Simulation summary

At the HISS level, a Si dangling bond (backed by three O) near the interface of SiO2 on Si(001) under 1.5% biaxial compression (3.6 Å into the amorphous SiO2 from interface 2, total charge 0, reaction: Si• + H2 → Si-H + H) (remark: one path at one site in one model; an end point may not be fully relaxed; the same calculation in HSE06 missed its lab check) shows an E<sub>TS</sub> − E<sub>IS</sub> of 0.48 eV, an activation energy of the reverse reaction of 0.26 eV and an E<sub>FS</sub> − E<sub>IS</sub> of 0.22 eV.
At the HSE06 level, N<sub>O</sub>–Va<sub>O</sub> in hafnium(IV) silicate (HfSiO<sub>4</sub>) (space group I4<sub>1</sub>/amd, #141) (most favourable atomic arrangement for each defect charge) (remark: not checked against measurements) shows a lowest diagonal component of the elastic dipole tensor in its principal axes, for charge state -1 and a Fermi level at the valence band edge (positive if it swells the crystal) of -3.4 eV, a middle eigenvalue of the elastic dipole tensor, charge state -1, E<sub>F</sub> at the valence band maximum (positive for lattice expansion) of 0.2 eV and a most positive principal value of the elastic dipole tensor for charge state -1, Fermi level pinned at the VBM (positive for an expansive defect) of 0.3 eV.
At the PBEsol on HSE06 geometries level, a Ni<sub>i</sub> center in alpha-aluminum(III) oxide (space group R-3c, #167) (charge +1, spin 1/2, about Ci symmetry, nucleus: Al with 6 O at 1.83 to 1.99 Å, 3.7 Å from the atom with the most spin, mean of 2 alike) shows a ²⁷Al quadrupolar coupling constant of -3.73 MHz and a N↑ − N↓ in the atom's Voronoi cell of 0.000 electrons.
At the HSE06 (relaxed in HSE06) level, interstitial O in amorphous In-Ga-O with an In/Ga atomic ratio of 1/2 (mean of the values at the individual sites) (remark: a learned potential made the glass; not checked against measurements; it may sooner change its charge at some sites; a lower hop is often missed) shows a lowest single-hop barrier (charge -2, the spare oxide ion moves on) of 1.07 eV.
According to RPBE on r2SCAN geometries, an In<sub>i</sub> center in tantalum heminitride (Ta<sub>2</sub>N) (space group P-31m, #162) (remark: not checked against measurements) has an In defect formation energy (reference: elemental bulk In) of 9.10 eV.
At the HSE06 level, S on O's site in α-quartz GeO2 (space group P3121) (charge +1, spin 1/2, about C1 symmetry, nucleus: O with 2 Ge at 1.74 to 1.75 Å, 3.39 Å from the atom with the most spin) (remark: a lower, rearranged state exists) shows a ¹⁷O isotropic hyperfine coupling constant of -4.53 MHz, an anisotropic part b of the ¹⁷O hyperfine interaction (A∥ = a<sub>iso</sub> + 2b) of -1.85 MHz, a C<sub>Q</sub>(¹⁷O) of -7.43 MHz, a η<sub>Q</sub> of 0.66, a N↑ − N↓ in the atom's Voronoi cell of 0.013 electrons and a s-orbital spin population in the atom's PAW sphere of 0.001 electrons.
According to HSE06, Zn<sub>Si</sub>–Zn<sub>Si</sub> in c-elemental silicon (most favourable atomic arrangement for each defect charge) has a lowest diagonal component of the elastic dipole tensor in its principal axes, for charge state -2 and a Fermi level at the valence band edge (positive if it swells the crystal) of -4.5 eV, a middle eigenvalue of the elastic dipole tensor, charge state -2, E<sub>F</sub> at the valence band maximum (positive for lattice expansion) of 9.0 eV and a most positive principal value of the elastic dipole tensor for charge state -2, Fermi level pinned at the VBM (positive for an expansive defect) of 9.0 eV.
At the transition-state theory with Eckart tunneling on PW6B95-D3(BJ)//ωB97X-D3(BJ) level, gas-phase ligand exchange between GeCl<sub>4</sub> and BBr<sub>3</sub> to form GeBrCl<sub>3</sub> and BBr<sub>2</sub>Cl (remark: not checked against measurements) shows a log₁₀ of the second-order rate constant (cm³ molecule⁻¹ s⁻¹) in the infinite-pressure limit at 100 °C of -29.0, a log₁₀ of the second-order rate constant (cm³ molecule⁻¹ s⁻¹) in the infinite-pressure limit at 200 °C of -26.0, a log₁₀ of the second-order rate constant (cm³ molecule⁻¹ s⁻¹) in the infinite-pressure limit at 300 °C of -24.1 and a log₁₀ of the second-order rate constant (cm³ molecule⁻¹ s⁻¹) in the infinite-pressure limit at 400 °C of -22.6.
At the r²SCAN level, Cl on Se's site next to P on Se's site in 2H-WSe2 (space group P63/mmc) (2H polytype, at the measured lattice, charge 0, C3v symmetry, local vibrational mode: the highest of 2) shows a mode kinetic energy fraction on the defect P of 0.84, a mode kinetic energy fraction on the defect Cl of 0.06, a maximum kinetic energy distribution (KED) fraction among the 3 tungsten atoms 2.43 Å from the defect's phosphorus of 0.03, a kinetic energy fraction of the mode localized on the 2nd largest contributor of the 3 W neighbors at 2.43 Å from the defect P of 0.03, a 3rd highest kinetic energy distribution (KED) fraction among the 3 tungsten atoms 2.43 Å from the defect's phosphorus of 0.03 and a vibration angle of the defect's P atom with respect to the c-axis of 1 deg.
At the HSE06 level, a Ge dangling bond back-bonded to three Ge atoms near the HfO<sub>2</sub>/Ge(001) interface (0.6 Å into the Ge from interface 1, the upper (001) face of Ge against HfO2, total charge 0, reaction: Ge-H → H in one of that atom's back bonds) (remark: one path at one site in one model; the bonds that change differ from those named; the reactants have a lower arrangement; not checked against measurements) shows an energy of the initial state relative to the neutral passivated site alone of 0.08 eV.
According to r2SCAN ΔSCF on r2SCAN+rVV10 geometries, a surface Ta atom (bonded to 5 N, and to Cl of the adsorbate; 0.6 Å below the adsorbate-free surface's top heavy atom; one of 3 alike) beside reacted InCl3 (split into Cl2In (on Ta) and Cl (on Ta)) on clean cubic TaN(100) in a distorted geometry (surface coverage 0.65 nm⁻²) (remark: its lab check passed, but had no case like this; the thin slab distorts; the surface is metastable, as it has a lower form; the slab is probably too thin, so it may be 0.4 eV off; other products may be lower) has a XPS chemical shift of Ta 4f7/2 from the substrate component of 0.07 eV, an initial-state contribution to the Ta 4f7/2 core-level shift relative to the substrate peak of -0.03 eV and a Ta 4f7/2 XPS shift due to final-state effects, measured from the substrate's own peak of 0.10 eV.
At the harmonic transition-state theory on optB88-vdW//rev-vdW-DF2 level, the reaction Co(iPr-amd)* + H* → Co* + HiPr-amd* on Co/Si-terminated CoSi2(110) (HiPr-amd: N,N'-diisopropylacetamidine, iPr-amd: N,N'-diisopropylacetamidinate) (remark: the same calculation in rev-vdW-DF2 missed its lab check on barriers) shows a log₁₀(k<sub>1</sub>/s⁻¹), forward step, per site with θ = 1 for each adsorbed reactant, T = 200 °C of 2.6, a log₁₀(k<sub>1</sub>/s⁻¹), forward step, per site with θ = 1 for each adsorbed reactant, T = 300 °C of 4.5, a log₁₀(k<sub>1</sub>/s⁻¹), forward step, per site with θ = 1 for each adsorbed reactant, T = 400 °C of 5.9 and a lg(k<sub>rev</sub>/s⁻¹) at 300 °C, site-normalised, unit coverages of 3.9.
According to rev-vdW-DF2, the transition-state structure for N diffusing into NiAl(110) (Al/Ni termination) (N adlayer at 10.0 atoms nm⁻², 7 per cell, its weakest-bound atom between the most stable site no deeper than 2.15 Å and the most stable site 2.15–4.3 Å deep, other adatoms left on the surface) (remark: the layer reconstructs the surface, and other reconstructions may be lower) has a N z-coordinate relative to the top atoms of the clean slab (positive towards vacuum) of -1.93 Å, a N–Ni nearest-neighbour distance of 1.85 Å, a N–Al nearest-neighbour distance of 1.91 Å, a minimum separation between this N and the remaining N adatoms of 3.28 Å and a partial charge on N from Bader analysis of -1.96 e.
At the PBEsol on HSE06 geometries level, Li<sub>Zn</sub>–W<sub>In</sub> in indium gallium zinc oxide (InGaZnO<sub>4</sub>) (space group P2/m, #10) (Ga and Zn ordered in rows, charge 0, spin 1, on the In site with 6 O at a mean 2.19 Å, about C1 symmetry, nucleus: W with 6 O at 1.98 to 2.13 Å, part of the defect and with the most spin) (remark: sensitive to the k-mesh) shows a N↑ − N↓ in the atom's Voronoi cell of 1.302 electrons.
According to HSE06, a (V_O + 2H) defect near the interface of Si<sub>4</sub>O<sub>5</sub>N<sub>2</sub> with the Si(001) substrate (distance from interface 1 into the amorphous Si<sub>4</sub>O<sub>5</sub>N<sub>2</sub>: 4.7 Å) (remark: one site in one model; the defect moves or rebonds away from this site; its rebonding leaves an atom further out short of a bond; the passivant doesn't stay bonded at the defect; not checked against measurements) has a passivation energy gain relative to 2 free H atoms (positive = bound), for charge +2 both with and without the added atoms of 3.50 eV and a passivation energy gain relative to 2 free H atoms (positive = bound), for charge +1 both with and without the added atoms of 3.03 eV.
At the DD-RSH-CAM level, a Cu<sub>Mg</sub> center in ordered Mg<sub>0.5</sub>Zn<sub>0.5</sub>O (space group Pmc2<sub>1</sub>, #26) (atomically ordered alloy) (remark: a further charge may be stable; this method missed its lab check) shows a maximum stable charge state of 3 e and a lower end of the stable charge-state range of 0.00 e.
According to ωB97M-V//ωB97X-D3(BJ), gaseous IrH(CH3O)Cl3 has a GS spin multiplicity of 3.
According to r2SCAN+rVV10, OH-terminated MgO(111) (initial bridging hydroxyl density 13.1 nm⁻²) with 1.1 OH/nm² exchanged for F (in-plane supercell area: 0.92 nm2) (remark: from a provisional projection) has an arithmetic mean of the F-Mg ICOHP over added F atoms bonded to 3 Mg of -1.26 eV and a mean fluorine–magnesium bond order (ICOBI) for added fluorine bound to 3 Mg of 0.10.
At the HSE06 level, a La<sub>Pb</sub> center in galena (lead monosulfide) (space group Fm-3m, #225) (Δμ<sub>i</sub> = 0 for all elements, relative to the elemental phases) (remark: a hybrid suits this metal reservoir poorly; not checked against measurements) shows a ΔH<sub>f</sub> (E<sub>F</sub> = E<sub>VBM</sub> + E<sub>g</sub>/2) of -4.52 eV, a favored charge state for the Fermi level at the gap center of 1 e and a ΔE<sub>f</sub>(q = +1) with the Fermi energy at the VBM of -4.92 eV.
According to RPBE on rescaled r2SCAN geometries, a free-standing 2.32 nm thick (0001) film of Ti (space group P63/mmc) (10 atomic layers) (remark: this method missed its lab check on elements' work functions) has a workfunction ϕ of 3.98 eV.
At the PBEsol on r2SCAN geometries level, Zn_Ru substitutional defect in amorphous Ru<sub>80</sub>P<sub>20</sub> (avg. over sites) (remark: not checked against measurements; a learned potential made the glass) shows an E<sub>sub</sub> with μ_Zn and μ_Ru set to the bulk elements of -0.12 eV.
At the r2SCAN+rVV10 level, one triplet O2 molecule in amorphous Si<sub>44</sub>O<sub>66</sub> cell representing SiOₓ at x = 1.5 (at one cell's bottleneck, in a ring of 6 Si and 6 O atoms, centred 1.99 Å from the nearest atom of the undisturbed glass, closest contact O to O 2.37 Å) (remark: the glass is a bond-switching model; the search can miss sites where the gas takes an electron or reacts) shows a jump length across the barrier of 6.7 Å, a greatest start-to-end displacement of an atom of the glass matrix in the activated hop of 0.1 Å, a ΔE‡ for that one hop from the shallower to the deeper site (coarser settings) of 1.38 eV and a single-hop migration barrier from the deeper site (coarser settings) of 1.39 eV.
According to r2SCAN ΔSCF, As on Ga's site next to Zn on Ga's site in zinc-blende GaAs (space group F-43m) (charge +1, atom: Zn with 4 As at 2.42 to 2.48 Å, part of the defect) (remark: such values missed their lab check, which had only other elements; one k-point can split like atoms by about 0.3 eV) has a Zn 2p core-level binding energy shift relative to substitutional Zn on the Ga site in charge state -1 of 0.55 eV, an initial-state Zn 2p binding-energy shift with respect to the Zn_Ga defect with charge -1 of 0.59 eV and a final-state contribution to the Zn 2p core-level shift relative to Zn on the Ga site in charge state -1 of -0.04 eV.
At the PBE0-D3(BJ) on r2SCAN+rVV10 geometries level, the reaction Si-Si + HBr → Si-Br + H-Si of one molecule with one Si-Si bond in amorphous SiOₓ with x = 1.75 (modelled as Si40O70) (at one 2.32 Å bond picked as typical, with the attacked Si bonded to 3 O and 1 Si, and the leaving Si to 2 O and 2 Si at angles of 106°, 106° and 117° to the bond) (remark: barely checked against measurements; the glass is a bond-switching model; other bonds change too; probably about 0.2 eV too low, to judge by coupled cluster on molecules) shows a reaction barrier measured from the free molecule and the empty glass of 2.90 eV and a reaction barrier measured from the molecule's most stable state beside the bond of 1.20 eV.